Calculated properties

Formula  Space group  Method  Formation energy [eV/atom]
Ti$_{6}$CS$_{2}$  No. 12  r2SCAN  -1.1
AgPb$_{2}$Cl$_{5}$  No. 15  r2SCAN+rVV10  -1.3
Ca2ScPt7Si3  I-4m2  r2SCAN  -1.1
GaNb$_{4}$Te$_{8}$  No. 160  r2SCAN+rVV10  -0.5
CeIBr$_{3}$  No. 12  r2SCAN+rVV10  -1.6
CsKSn$_{2}$Bi$_{2}$  No. 156  r2SCAN+rVV10  -0.4
PtCuAu  Cmcm  r2SCAN  -0.1
Zr$_{5}$VFe$_{4}$  No. 123  r2SCAN  0.0
Mg$_{2}$MnO$_{3}$  No. 71  r2SCAN+U  -2.7
aluminum monotelluride (AlTe)  No. 166  r2SCAN+rVV10  -0.4
HfFe4Sb  F-43m  r2SCAN  -0.1
La$_{8}$CoRhPt$_{2}$  No. 10  r2SCAN  -0.6